Computed values

We ran DFT-PBEsol on ZnTe (space group F-43m) (+1.5% shear strain between [001] and [110]) and found that its strain energy is 0.626 meV per atom and its shear stress τ is 0.486 GPa.
When SnGe4Se4Te (space group No. 160) ((0001)-plane biaxial strain: +0.75%) is calculated with DFT-r2SCAN, the strain energy is 0.696 meV per atom and the direction-averaged in-plane stress σ_ip (positive for tension) is 0.579 GPa.
We ran MACE-MPA-0 (machine-learned potential) on BaLaNO (space group No. 160) (+1.5% equibiaxial strain in (10-10), other strain components zero) and found that its strain energy is 5.307 meV per atom and its direction-averaged in-plane stress σ_ip (positive for tension) is 2.648 GPa.
When zinc-blende BN (uniaxial ε_[111] = -1.5%, ε_⊥ = 0) is calculated with DFT-PBEsol, the strain energy is 4.392 meV per atom and the uniaxial tensile stress (negative in compression) is -15.64 GPa.
We ran SevenNet-l3i5 (machine-learned potential) on PtAu5 (space group No. 65) ((100)-plane biaxial strain: -1.2%) and found that its strain energy is 1.338 meV per atom and its direction-averaged in-plane stress σ_ip (positive for tension) is -1.099 GPa.
We ran DFT-PBEsol on Sr4Sb2O (space group No. 107) (+1% uniaxial strain parallel to [001]) and found that its strain energy is 0.419 meV per atom and its uniaxial tensile stress (negative in compression) is 0.456 GPa.
We ran DFT-PBEsol on wurtzite BeO (space group No. 186) ((10-10)-plane biaxial strain: -1%) and found that its strain energy is 2.316 meV per atom and its direction-averaged in-plane stress σ_ip (positive for tension) is -5.066 GPa.
We ran r²SCAN+D3(BJ)-ATM on Sn3GeS2Se6 (space group No. 156) (uniaxial ε_[1-100] = +2.4%, ε_⊥ = 0) and found that its strain energy is 5.003 meV per atom and its uniaxial tensile stress (negative in compression) is 2.613 GPa.
We ran DFT-PBEsol on NaHClBr (space group No. 8) ((100)-plane biaxial strain: +1.5%) and found that its strain energy is 0.263 meV per atom and its direction-averaged in-plane stress σ_ip (positive for tension) is 0.137 GPa.
When delafossite LaCuO2 (space group No. 166) ((0001)-plane biaxial strain: +2.4%) is calculated with SCAN+rVV10, the strain energy is 10.30 meV per atom and the direction-averaged in-plane stress σ_ip (positive for tension) is 3.784 GPa.
We ran DFT-r2SCAN on GaAlAsSb (space group No. 160) ((0001)-plane biaxial strain: -3%) and found that its strain energy is 20.97 meV per atom and its direction-averaged in-plane stress σ_ip (positive for tension) is -4.452 GPa.
When GaAlB2N4 (space group No. 38) ((001)-plane biaxial strain: -2.25%) is calculated with optB86b-vdW, the strain energy is 13.39 meV per atom and the direction-averaged in-plane stress σ_ip (positive for tension) is -11.56 GPa.
We ran WC on WZ InP ((11-20)-plane biaxial strain: -1.6%) and found that its strain energy is 5.153 meV per atom and its direction-averaged in-plane stress σ_ip (positive for tension) is -2.018 GPa.
We ran TM on Sr4SbTe2Cl (space group I4/mmm) (+1.2% biaxial strain in the (100) plane) and found that its strain energy is 2.413 meV per atom and its direction-averaged in-plane stress σ_ip (positive for tension) is 0.945 GPa.
When Cu2SnCl6 (space group R3) (-1.5% biaxial strain in the (0001) plane) is calculated with r²SCAN+D3(BJ)-ATM+SOC, the strain energy is 2.221 meV per atom and the direction-averaged in-plane stress σ_ip (positive for tension) is -1.071 GPa.
We ran DFT-r2SCAN on InAl3As2Sb2 (space group No. 160) ((0001)-plane biaxial strain: -1.5%) and found that its strain energy is 5.193 meV per atom and its direction-averaged in-plane stress σ_ip (positive for tension) is -2.059 GPa.
When PbCO2Cl (space group C2/m) (+2% biaxial strain in the (010) plane, other dimensions held) is calculated with DFT-r2SCAN, the strain energy is 2.890 meV per atom and the direction-averaged in-plane stress σ_ip (positive for tension) is 1.234 GPa.
We ran PET-OMAD-S (machine-learned potential) on α-cristobalite GeO2 (space group P41212) (+3% biaxial strain in the (110) plane) and found that its strain energy is 3.270 meV per atom and its direction-averaged in-plane stress σ_ip (positive for tension) is 1.165 GPa.
When BaSiO3 (space group R-3m) (-1.5% uniaxial strain along [1-100]) is calculated with PET-MAD-S 1.6 (machine-learned potential), the strain energy is 2.000 meV per atom and the uniaxial tensile stress (negative in compression) is -3.631 GPa.
We ran CHGNet 0.3.0 (machine-learned potential) on Sc2GaN3 (space group No. 71) ((001)-plane biaxial strain: +1.2%) and found that its strain energy is 2.531 meV per atom and its direction-averaged in-plane stress σ_ip (positive for tension) is 3.164 GPa.
We ran DFT-PBEsol on Cd2HfSnO6 (space group No. 146) ((0001)-plane biaxial strain: -1.5%) and found that its strain energy is 5.715 meV per atom and its direction-averaged in-plane stress σ_ip (positive for tension) is -4.904 GPa.
When ferroelectric LiTaO3 (space group R3c) (+3% uniaxial strain along [0001], other dimensions held) is calculated with PET-OMat-S (machine-learned potential), the strain energy is 7.720 meV per atom and the uniaxial tensile stress (negative in compression) is 7.375 GPa.
We ran DFT (LDA) on ZrSe2 (space group No. 166) ((0001)-plane biaxial strain: -0.75%) and found that its strain energy is 0.998 meV per atom and its direction-averaged in-plane stress σ_ip (positive for tension) is -0.949 GPa.
When half-Heusler TiPtGe (space group F-43m) (+1% uniaxial strain along [001]) is calculated with DFT-PBEsol, the strain energy is 0.560 meV per atom and the uniaxial tensile stress (negative in compression) is 1.148 GPa.
When MgBe2SeS2 (space group No. 9) (-2.4% uniaxial strain parallel to [001]) is calculated with DFT-PBEsol, the strain energy is 3.038 meV per atom and the uniaxial tensile stress (negative in compression) is -2.288 GPa.
We ran DFT-PBEsol on In3Al2P2Sb3 (space group R3m) (-1.5% uniaxial strain along [1-100]) and found that its strain energy is 1.308 meV per atom and its uniaxial tensile stress (negative in compression) is -0.999 GPa.
When Sn2S3Se (space group Ima2) (-1% biaxial strain in the (001) plane) is calculated with DFT-PBEsol, the strain energy is 1.315 meV per atom and the direction-averaged in-plane stress σ_ip (positive for tension) is -0.894 GPa.
When Na3H2At (space group I4/mmm) (-1% biaxial strain in the (001) plane) is calculated with r²SCAN+rVV10, the strain energy is 0.805 meV per atom and the direction-averaged in-plane stress σ_ip (positive for tension) is -0.682 GPa.
We ran r²SCAN+D3(BJ) on Hf2S3Se (space group No. 6) ((100)-plane biaxial strain: -2.25%) and found that its strain energy is 12.90 meV per atom and its direction-averaged in-plane stress σ_ip (positive for tension) is -4.121 GPa.
When NiAuPb2 (space group No. 164) ((10-10)-plane biaxial strain: -3.6%) is calculated with DFT-PBEsol (remark: doubtful), the strain energy is 22.28 meV per atom.
We ran DFT-PBEsol on MnP-type NiSi (space group No. 62) ((100)-plane biaxial strain: +1%) and found that its strain energy is 2.248 meV per atom and its direction-averaged in-plane stress σ_ip (positive for tension) is 2.859 GPa.
We ran DFT (LDA) on In2AlBAs4 (space group No. 38) ((001)-plane biaxial strain: +1.5%) and found that its strain energy is 3.051 meV per atom and its direction-averaged in-plane stress σ_ip (positive for tension) is 1.473 GPa.